{"formula": "ordered Mg0.5Zn0.5O", "sg": "C2/m", "xc": "r²SCAN", "formation energy [eV atom⁻¹]": -2.3}
{"formula": "W3GeSi5", "sg": "Fmm2", "xc": "SevenNet-l3i5 (machine-learned potential)", "remark": "without LO-TO splitting", "highest optical phonon frequency at Γ [cm^-1]": 465}
{"formula": "CrTiN2", "sg": "R-3m", "case": "W substituting for Ti, 1 in 7", "xc": "WC", "remark": "doubtful: it includes the strain energy of another functional's geometry", "substitution energy [eV]": 3.9}
{"formula": "chromium silicon telluride", "sg": "R-3", "case": "sheet, thickness 1 layer", "xc": "rVV10", "formation energy [eV atom⁻¹]": 0.0}
{"formula": "BiSbTe3", "sg": "P2/m", "xc": "PBE+D3(BJ)", "mean interlayer d-spacing [angstrom]": 10.05}
{"formula": "3R-tungsten disulfide", "sg": "R3m", "case": "substitutional In impurity at the W site (In(W)), sublattice concentration 1/16", "xc": "PBE+D3(BJ)", "unit-cell edge length a [angstrom]": 3.192, "c-axis length [angstrom]": 18.03, "average distance from the dopant site to its 6 nearest neighbors [angstrom]": 2.575, "change in average atomic volume [%]": 1.705}
{"formula": "B20 nickel monosilicide(001)", "sg": "P213", "case": "11.3 Å thick layer", "xc": "GGA-PBEsol", "remark": "doubtful: it includes the strain energy of another functional's geometry", "surface energy σ [J/m2]": 1.1}
{"formula": "CdHg2Te3", "sg": "P3m1", "xc": "GGA-PBEsol", "unit-cell edge length a [angstrom]": 4.614, "c-axis length [angstrom]": 11.28}
{"formula": "α-germanium monosulfide", "case": "sheet, 3 ML", "xc": "r²SCAN+rVV10", "remark": "doubtful", "harmonic mean of the directional hole effective masses [m_e]": 0.430}
{"formula": "corundum vanadium sesquioxide(0001)", "case": "9.5 Å thick layer", "xc": "rev-vdW-DF2+U", "magnetic moment [μB/atom]": 0.8}
{"formula": "iridium(111)", "case": "8.9 Å thick layer", "xc": "BLYP", "density of electronic states g(E) within roughly 0.2 eV on either side of the Fermi level [states/eV per atom]": 1.086}
{"formula": "Al2Cu(001)", "sg": "P2/m", "case": "19.7 Å thick layer", "xc": "DFT-LDA", "remark": "doubtful: it includes the strain energy of another functional's geometry", "surface energy σ [J/m2]": 1.2}